Computed values

According to r2SCAN, from the Fermi surface, AlFeNb [#38] has a direction-averaged plasma frequency of 2.03 eV.

According to r2SCAN, from the Fermi surface, Al2CoY [#63] has a direction-averaged plasma frequency of 3.62 eV.

According to r2SCAN, from the Fermi surface, Er2Ge7Rh12 [#174] has a direction-averaged plasma frequency of 2.10 eV.

At the r2SCAN, from the Fermi surface level, Heusler Co2SiTi shows a direction-averaged plasma frequency of 2.99 eV.

According to r2SCAN, from the Fermi surface, ThFeAl4 [Cmcm] has a direction-averaged plasma frequency of 3.08 eV.

According to r2SCAN, from the Fermi surface, AlNiTh [#189] has a direction-averaged plasma frequency of 2.67 eV.

According to r2SCAN, from the Fermi surface, Co5Fe2Ni5 [#12] has a direction-averaged plasma frequency of 6.05 eV.

According to r2SCAN, from the Fermi surface, Y3Ni2Ge3 [Cmcm] has a direction-averaged plasma frequency of 2.68 eV.

According to r2SCAN, from the Fermi surface, Fe3Ni13 [#229] has a direction-averaged plasma frequency of 6.16 eV.

At the r2SCAN, from the Fermi surface level, Al20Cr2U [#227] shows a direction-averaged plasma frequency of 2.76 eV.

At the r2SCAN, from the Fermi surface level, Al4Fe3Mn [#123] shows a direction-averaged plasma frequency of 2.97 eV.

According to r2SCAN, from the Fermi surface, LaNi2Si [#166] has a direction-averaged plasma frequency of 4.94 eV.

According to r2SCAN, from the Fermi surface, Al5Ca5Sn [#187] has a direction-averaged plasma frequency of 2.59 eV.

At the r2SCAN, from the Fermi surface level, Ni2In-type GaMnNi shows a direction-averaged plasma frequency of 5.99 eV.

At the r2SCAN, from the Fermi surface level, Cu2PtZn [#123] shows a direction-averaged plasma frequency of 6.64 eV.

At the r2SCAN, from the Fermi surface level, D019 Ir3Mo shows a direction-averaged plasma frequency of 5.60 eV.

According to r2SCAN, from the Fermi surface, Ti3V2Ge3 [P63/mcm] has a direction-averaged plasma frequency of 1.85 eV.

According to r2SCAN, from the Fermi surface, hexagonal Laves phase Al2Zr has a direction-averaged plasma frequency of 1.98 eV.

According to r2SCAN, from the Fermi surface, Co8CuHf3 [#63] has a direction-averaged plasma frequency of 2.54 eV.

At the r2SCAN, from the Fermi surface level, TbAl4 [Imma] shows a direction-averaged plasma frequency of 3.99 eV.

According to r2SCAN, from the Fermi surface, Al20Cr2Zr [#227] has a direction-averaged plasma frequency of 2.90 eV.

According to r2SCAN, from the Fermi surface, Co2Si2Sm [#139] has a direction-averaged plasma frequency of 4.07 eV.

At the r2SCAN, from the Fermi surface level, Al2Mn [#123] shows a direction-averaged plasma frequency of 3.90 eV.

At the r2SCAN, from the Fermi surface level, Cu2PtSc3 [#164] shows a direction-averaged plasma frequency of 4.27 eV.

At the r2SCAN, from the Fermi surface level, RuCuBe2 [P4/mmm] shows a direction-averaged plasma frequency of 5.89 eV.

According to r2SCAN, from the Fermi surface, Nb2Ta4W3 [#139] has a direction-averaged plasma frequency of 7.14 eV.

At the r2SCAN, from the Fermi surface level, Ni2MnGa [Fm-3m] shows a direction-averaged plasma frequency of 6.73 eV.

At the r2SCAN, from the Fermi surface level, Al5Cu2Th [#71] shows a direction-averaged plasma frequency of 4.31 eV.

At the r2SCAN, from the Fermi surface level, Pu2Ni3Si [P63/mmc] shows a direction-averaged plasma frequency of 1.60 eV.

According to r2SCAN, from the Fermi surface, AlCo4Fe [#156] has a direction-averaged plasma frequency of 6.21 eV.

At the r2SCAN, from the Fermi surface level, Heusler Co2GaMn shows a direction-averaged plasma frequency of 3.18 eV.

At the r2SCAN, from the Fermi surface level, AgLu2Ni [#123] shows a direction-averaged plasma frequency of 5.68 eV.